Calculations on aqueous [Zr(C7H3NO4)(OH)2(H2O)2] (pentagonal bipyramidal, singlet, ligand bound by 2 carboxyl O and 1 ring N; ligand, in any protonation state: dipicolinate) with B3LYP-D4/C-PCM with no outer waters yield a O-H bond length of the most positive H of 0.971 Å, a zero-point energy of 443.2 kJ/mol and a coordination number of Zr of 7.
Calculations on the reaction H(g) → H(surface) on H-terminated Ge(111) (one H per top Ge atom) with 3.2 H per nm² additionally adsorbed (1.25 nm² surface cell) with RPBE//r²SCAN+rVV10 (remark: r2SCAN+rVV10 missed its lab check on metals; a rebuilt layer, which a real surface needn't reach) yield a mean reaction energy (from zero up to this coverage) of -1.95 eV.
Calculations on the cleavage of the Ge-H bond of GeH(SiH3)2-H (a cluster model of SiGe) by HF2⁻ with NH4⁺ in aqueous solution (3 more waters included explicitly, 1 mol dm⁻³ etchant with its components already associated, proceeds directly with no adduct) with ωB97M-V/SMD//B3LYP-D4 (remark: this method missed its lab check) yield an electronic energy of the reactant complex relative to the separated reactants of -24.7 kJ/mol, an electronic energy of the transition state relative to the separated reactants (Ge-F forms, Ge-H breaks and H transfer) of 84.9 kJ/mol and an electronic energy of the product complex relative to the separated reactants of -14.5 kJ/mol.
With rev-vdW-DF2, we obtain for two parallel MoSi2N4 layers sliding from AbBcBbA BcCaCcB to AbBcBbA CaAbAaC registry (out-of-plane pressure of 8 GPa, stacking labeled bottom to top, anions in uppercase) (remark: not checked against measurements; this method probably binds layers somewhat too strongly) a sliding barrier of 38.05 meV per unit cell and a sliding barrier per area of 5.213 meV/Å².
Calculations on an O atom (neighbours Ga at 1.86 Å (which has 4 O), Ga at 1.87 Å (4 O), Ga at 1.88 Å (4 O); 3.59 Å from the defect) at an O vacancy holding one H (charge +1; as H on metal; the missing O was bonded to 2 Ga and 1 Zn; nearest metals Zn at 1.7 Å, Ga at 1.8 Å, Ga at 3.1 Å, Ga at 3.3 Å and Ga at 3.3 Å) in Ga-Zn-O in the amorphous phase (Ga:Zn at. ratio 2:1) with LAK on r²SCAN geometries (remark: such values missed their lab check; a learned potential made the glass) yield a quadrupole coupling C_Q of ¹⁷O of 5.27 MHz and a field-gradient asymmetry η of 0.17.
With RPBE, we obtain for ZrO2 in Pca21 (polar o-phase (b < c < a setting), (110)[001] shear, remaining stresses relaxed) (remark: not checked against measurements; the functionals may not fail in the same way; the crystal gives way abruptly) an engineering shear strain at the peak stress of 3.5 %.
With RPBE ΔSCF on r²SCAN+rVV10 geometries, we obtain for a C atom (bonded to O and Ru, and to Cu of the surface; one of 2 alike) of intact adsorbed RuCpEt(CO)2 on bare Cu(111) (coverage 1.14 per nm²) (remark: not checked against measurements) a core-level C 1s binding-energy shift (relative to C bonded to O and Ru in gaseous RuCpEt(CO)2, after adding the adsorbate-free surface's work function) of -1.95 eV.
With HSE, we obtain for a-HfO2/a-Al2O3 interface with a nearby oxygen vacancy (at a depth of 3.0 Å in amorphous HfO2 from interface 1, 3-fold coordinated by Hf) (remark: one site in one model) a net spin moment (charge state 0) of 0.00 μB and a shortest distance across the vacancy, Hf-Hf (charge state 0) of 3.17 Å.
With PBEsol on HSE06 geometries, we obtain for Sr on Hf's site next to W on Hf's site in HfZrO4 in Pc (polar orthorhombic phase, Hf and Zr in alternate (001) planes, charge +1, spin 1/2, about C1 symmetry, nucleus: Sr with 8 O at 2.31 to 3.04 Å, part of the defect, 2.32 Å from the atom with the most spin) (remark: this charge is never the stable one) a quadrupole coupling eQVzz/h of ⁸⁷Sr of 27.3 MHz and a net spin on the atom (in its Voronoi cell) of 0.021 electrons.
With r²SCAN, we obtain for the Hf_Si–B_Si center in beta-Si3N4 (lowest-energy configuration for each charge state) (remark: not checked against measurements) a relaxation volume (charge -1, Fermi level at the valence band top) of 5.0 Å³, a relaxation volume (charge -1, Fermi level at the conduction band bottom) of 2.7 Å³, a slope of the formation energy with tensile biaxial strain in the (001) plane (charge -1, Fermi level at the valence band top) of -83 meV/%, a slope of the formation energy with tensile strain under uniaxial stress along [100] (charge -1, Fermi level at the valence band top, minimum over orientations) of -107 meV/% and a slope of the formation energy with tensile strain under uniaxial stress along [100] (charge -1, Fermi level at the valence band top, maximum over orientations) of 24 meV/%.
Calculations on Sr on Al's site in MgAl2O4 spinel in Fd-3m with r²SCAN with HSE06 band edges + a polaron self-interaction correction (remark: such peaks were too low in GaN; this method missed its lab check on levels) yield an emission peak if radiative (electron capture at charge 0) of 4.22 eV.
Calculations on interstitial N at the Si core of the basal 90° Shockley partial in SiC in P63mc (4H polytype, Burgers vector 1/3⟨1-100⟩, line along ⟨11-20⟩, glide plane (0001), core structure: glide set, with the single-period reconstruction, one defect per 12.3 Å of line) with HSE06 on r²SCAN geometries (remark: not checked against measurements) yield a most stable charge state (at the core, Fermi level at mid-gap) of 0.00 e, a most stable charge state (in the bulk, Fermi level at mid-gap) of 0.00 e, a transition level above the bulk valence band (+1/0, at the core) of 1.44 eV, a transition level above the bulk valence band (0/-1, at the core) of 1.91 eV, a transition level above the bulk valence band (+3/+1, in the bulk) of 0.67 eV and a transition level above the bulk valence band (+1/0, in the bulk) of 0.96 eV.
Calculations on an ordered monolayer of the carboxylic acid C7HF5O2 (R-COOH → RCOO* + ½ H2, R = pentafluorophenyl) on pristine Rh(111) (molecules packed at 4.02 per nm², 2 to a cell) with r²SCAN+rVV10 on rev-vdW-DF2 geometries (remark: this kind of calculation missed its lab check; such changes were mostly too negative) yield a change in work function on coating of 0.13 eV.
With harmonic transition-state theory on r²SCAN+rVV10//rev-vdW-DF2, we obtain for the surface reaction CH3CH2OH_ads → CH2CH2OH_ads + H_ads on Ru(0001) with 9.8 × 10¹⁴ cm⁻² of preadsorbed O (surface cell area 1.02 nm²) (remark: the same calculation in rev-vdW-DF2 missed its lab check on clean surfaces' barriers; any barrier to entering the layer is left out) a log10 of the reaction probability per collision from the gas (300 °C, if the layer doesn't block it) of -0.7.
Calculations on Gd on Be's site in wurtzite BeO in P63mc (in the growth that favours it most, with chemical potentials relative to the elements of -0.68 eV for Gd and -0.16 eV for Be) with r²SCAN with HSE06 band edges (remark: the guest's 4f shell is frozen; not checked against measurements) yield a formation energy with Fermi level at valence band top (charge +1) of 0.14 eV, a formation energy with Fermi level at valence band top (charge 0) of 7.95 eV, a formation energy with Fermi level at valence band top (charge -1) of 16.33 eV, a formation energy with Fermi level at valence band top (charge -2) of 24.96 eV and a formation energy with Fermi level in mid gap of 4.92 eV.
Calculations on hydrolysis of the Si–O bond in the SiO2 cluster model Si(OSiH3)F2-OSiH3 by H2O in aqueous solution (pure water, 6 explicit water molecules added, via the associative pathway) with ωB97M-V/SMD//B3LYP-D4 (remark: this method missed its lab check) yield an electronic energy of the reactant complex relative to the separated reactants of -32.7 kJ/mol, an electronic energy of the first transition state relative to the separated reactants (Si-O forms) of -26.0 kJ/mol, an electronic energy of the first intermediate relative to the separated reactants (adduct) of -37.2 kJ/mol, an electronic energy of the second transition state relative to the separated reactants (2 H transfers) of -36.1 kJ/mol, an electronic energy of the second intermediate relative to the separated reactants (adduct) of -48.6 kJ/mol and an electronic energy of the third transition state relative to the separated reactants (Si-O breaks and H transfer) of -22.2 kJ/mol.
With BEEF-vdW on rev-vdW-DF2 geometries, we obtain for an ordered monolayer of the alkyne C20H38 (Si-H* + R-C≡CH → Si-CH=CHR*, R = octadecyl) on H–Si(110) (one H on each surface Si) (molecules packed at 3.19 per nm², 2 to a cell) (remark: not checked against measurements) a reaction energy per molecule (from the uncoated surface and the gas, negative if favourable) of -3.05 eV.
With transition-state theory with Eckart tunneling on PBE0-D3(BJ)//ωB97X-D3(BJ), we obtain for the protonolysis reaction WClF5(g) + HCl(g) → WCl2F4(g) + HF(g) (remark: the same calculation in ωB97M-V missed its lab check on rates) a log10 of the rate constant in cm³ molecule⁻¹ s⁻¹ (100 °C, high-pressure limit) of -27.3, a log10 of the rate constant in cm³ molecule⁻¹ s⁻¹ (200 °C, high-pressure limit) of -24.3, a log10 of the rate constant in cm³ molecule⁻¹ s⁻¹ (300 °C, high-pressure limit) of -22.3 and a log10 of the rate constant in cm³ molecule⁻¹ s⁻¹ (400 °C, high-pressure limit) of -20.9.
Calculations on the reaction Ir(CH2CHCH2)(CO)3* → Ir(CH2CCH2)(CO)3* + H* on Ir(111) precovered with 7.4 O per nm² (1.61 nm² cell) with rev-vdW-DF2 (remark: this method missed its lab check on clean surfaces' barriers; a ligand is bound by another atom than usual; an adsorbed state may be short-lived; the barrier may be far too high, as the path may not begin at the reactant's lowest pose) yield an activation barrier from the adsorbed reactant of 0.81 eV.
Calculations on the reaction SiH3CH3* → CH3* + SiH3* on Si-terminated CoSi2(111) precovered with 2.7 Me-amd per nm² (1.49 nm² cell, Me-amd: N,N'-dimethylacetamidinate) with harmonic transition-state theory on r²SCAN+rVV10//rev-vdW-DF2 (remark: the same calculation in rev-vdW-DF2 missed its lab check on clean surfaces' barriers; the layer has a lower arrangement that the search missed; counts from the reactant's rearranged layer; the top may be too high, as its layer is in a higher form than the reactant's; the barrier may be too low, as DFT didn't follow the whole path) yield a log10 of the reaction probability per collision from the gas (300 °C, if the layer doesn't block it) of -16.2.
Calculations on the reaction Ga* + F* + Zn(C2H5)2(g) → Ga(C2H5)* + ZnF(C2H5)(g) at a top Ga atom (originally bonded to 3 N and 3 F) on (0001) surface of GaN with an F : top-Ga ratio of 3 : 4 (1.40 nm² surface cell) with RPBE//r²SCAN+rVV10 (remark: not checked against measurements; the polar slab has an unscreened field) yield a reaction energy of the ligand's uptake of -0.07 eV.
With HSE06 ΔSCF on r²SCAN+rVV10 geometries, we obtain for a surface O atom (bonded to H and Al; accepting an H bond from O, donating an H bond to O; level with the adsorbate-free surface's top heavy atom) beside intact adsorbed H2O on AlN(0001) with its top Al layer fully capped by OH and H2O in a 3:1 ratio (surface coverage 1.00 nm⁻²) (remark: its lab check passed, but had no case like this; the slab has an unscreened polarization field; the surface is metastable, as it has a lower form; the slab's own field lowers the top's lines by roughly 0.55 eV against the substrate's) a core-level O 1s binding energy (from the vacuum level of the adsorbate-free surface, calibrated to one measured line) of 536.48 eV.
Calculations on thermal ALD of ScSi on Sc/Si-terminated ScSi(010) (axes c < a < b) from ScCp3, then SiHCl3, then H2 (doses: 10 Pa for 2 s then 100 Pa for 10 s then 100 Pa for 10 s, with 5 s purges) with a mean-field microkinetic model on rev-vdW-DF2 (worse than guessing on published processes) (remark: this model missed its lab check; the model has no silicide that is richer in Si; the precursor already loosens a ligand as it lands; the model has no sink for the precursor's carbon, so any that stays limits growth; some by-products' volatility is assumed; no growth of ScSi, with solid C favoured; that may be false, as this functional puts deposition too far uphill) yield a net Sc growth per cycle (300 °C) of 0.00 atoms/nm².
Calculations on an O atom (bonded to 3 In and 1 Ga; to 2 In and 1 Ga without the defect; 2.21 Å from the defect) at interstitial H (charge -1; as H on metal; nearest metals Ga at 1.8 Å, In at 1.9 Å, Ga at 2.5 Å, Ga at 2.9 Å and Ga at 3.1 Å) in In-Ga-O in the amorphous phase (In:Ga at. ratio 2:1) with HSE06 on r²SCAN geometries (remark: such values missed their lab check; a learned potential made the glass; usually not the lowest form at this charge) yield a quadrupole coupling C_Q of ¹⁷O of -2.31 MHz.